Task: estimate the rev-vdW-DF2 result for the reaction Mo((CH3)3CN)2(N(CH3)2)* → Mo((CH3)3CN)2* + N(CH3)2* on Mo(111).
Answer: Mo–N distance in the transition state, breaking bond 2.70 angstrom, magnitude of the imaginary vibrational wavenumber at the saddle point, slab kept rigid 69 1/cm, net atomic Bader charges summed over the adsorbate in the transition state -1.41 e and change in forward activation energy on including zero-point energy -0.04 eV

Task: estimate the rev-vdW-DF2 result for the reaction Mo((CH3)3CNH2)((CH3)3CN)N* → Mo((CH3)3CN)N* + (CH3)3CNH2* on Mo/N-terminated β-Mo2N(001).
Answer: Mo–N distance in the transition state, breaking bond 3.12 angstrom, magnitude of the imaginary vibrational wavenumber at the saddle point, slab kept rigid 549 1/cm, net atomic Bader charges summed over the adsorbate in the transition state -0.90 e and change in forward activation energy on including zero-point energy -0.07 eV